Calculated properties

Formula  Space group  Case  Method  Result
VCrPt14  Imm2, no. 44  -  r²SCAN  density of states within about 0.4 eV of the Fermi level 1.281 states/eV per atom; spin polarisation near the Fermi level 22.91 %; largest spin moment on one atom 3.457 μB
Ti6W5Al  Immm, no. 71  uniaxially strained by -1.5% along [100]  r²SCAN  density of states within about 0.4 eV of the Fermi level 1.089 states/eV per atom; energy relative to the unstrained cell 2.328 meV/atom; uniaxial stress, positive in tension -2.350 GPa
Ni7Ag4  C2/m, no. 12  -  GGA-PBEsol  density of states within about 0.4 eV of the Fermi level 1.345 states/eV per atom; spin polarisation near the Fermi level -50.43 %; largest spin moment on one atom 0.562 μB
PbGe14Si  P3m1, no. 156  at 3 GPa  GGA-PBEsol  density of states within about 0.4 eV of the Fermi level 0.124 states/eV per atom
MnRhCoAl  P4_2/mmc, no. 131  -  r²SCAN  density of states within about 0.4 eV of the Fermi level 0.573 states/eV per atom; spin polarisation near the Fermi level 10.61 %; largest spin moment on one atom 3.433 μB; energy relative to the F-43m order 19.27 meV/atom
WHfS2Te2  P-3m1, no. 164  at 4.5 GPa  r2SCAN+D3(BJ)  density of states within about 0.4 eV of the Fermi level 0.416 states/eV per atom
HfSi3Se8  C2/m, no. 12  -  LDA  density of states within about 0.4 eV of the Fermi level 0.270 states/eV per atom
Sn13C  I-4m2, no. 119  -  GGA-PBEsol  density of states within about 0.4 eV of the Fermi level 0.219 states/eV per atom